Q: What does HISS + transition-state theory with a kT/h prefactor give for an O vacancy near the interface of HfO2/SiO2 on Si(001) (0.1 Å into the amorphous SiO2 from interface 3, the second interface of SiO2 with HfO2, total charge +1, reaction: H in the O vacancy → the vacancy + H on a nearby anion) (remark: one path at one site in one model; not checked against measurements)?
A: The log10 of the zero-point-corrected forward rate per second (at 125 °C) is -15.3 and the log10 of the zero-point-corrected forward rate per second (at 400 °C) is -3.6.

Task: estimate the RPBE//rev-vdW-DF2 result for the reaction Ti(CH3)(NH2)Cl3* + H* → Ti(NH2)Cl3* + CH4* on the N/Ti-terminated TiN(100) surface.
Answer: activation barrier from the separately adsorbed reactants 1.30 eV

Task: estimate the DFT (PBEsol) result for polar o-Hf0.5Zr0.5O2 with 12.5% of the cations replaced by In and 3.12% of the O sites left vacant as compensation (stress-free, Hf14Zr14In4O62 SQS supercell, one configuration) (remark: not checked against measurements).
Answer: lattice constant a 5.235 Å, lattice constant b 5.053 Å and lattice constant c 5.096 Å

Task: estimate the LAK + Landauer transport result for the Σ29 (520)[001] symmetric tilt grain boundary in CsCl-type RhAl (remark: the same calculation in r2SCAN missed its lab check on pure metals' clean boundaries).
Answer: specific resistance 4.76 fΩ m², mean electron reflection probability 67.2 % and Landauer conductance per area 0.1411 ×10¹⁵ S/m²

Task: estimate the r2SCAN+rVV10 result for the band of the scissor of SiH2 bonded to two Si (one mode per cell) at the reacting site before the step Cl* + H* → HCl(g) (with one atom from each of two neighbouring top atoms that aren't dimerised (SiH-Cl and SiH-H); each site atom also has an outer H) on Si (001) (2×1 phase, H-capped elsewhere) (computational cell 2.4 nm² in area) (remark: not checked against measurements; this method's intensities are noisy on Si and Ge, and weak ones by twofold or more).
Answer: infrared intensity (per cell, field normal to the surface) 17 km/mol

Task: estimate the B2GP-PLYP-D3(BJ)//ωB97X-D3(BJ) result for the gas-phase dissociative ionization e⁻ + BeF2 → BeF + F⁺ + 2 e⁻ (remark: not checked against measurements).
Answer: thermochemical threshold energy at 0 K 24.46 eV

Q: What does a collision-limit estimate on r2SCAN-D4//PBE0-D3(BJ) give for the gas-phase reaction GaMe2(OMe) → GaMe(OMe) + Me (remark: not checked against measurements)?
A: The log10 of an upper bound on the high-pressure rate constant in s⁻¹ (200 °C) is -13.4, the log10 of an upper bound on the high-pressure rate constant in s⁻¹ (300 °C) is -7.9 and the log10 of an upper bound on the high-pressure rate constant in s⁻¹ (400 °C) is -4.0.

Q: What does scalar-relativistic r2SCAN give for a neutral V atom interacting with a neutral Pb atom in vacuum (lowest-energy electronic solution found, vs. two non-interacting atoms) (remark: not checked against measurements; r2SCAN's free V atom has a configuration that isn't the lowest in CCSD(T); lacks spin-orbit coupling, which matters here)?
A: The interaction energy (1 Å apart) is 190.2 eV, the interaction energy (1.1 Å apart) is 127.2 eV, the interaction energy (1.2 Å apart) is 85.62 eV, the interaction energy (1.3 Å apart) is 56.81 eV, the interaction energy (1.4 Å apart) is 37.52 eV and the interaction energy (1.5 Å apart) is 24.68 eV.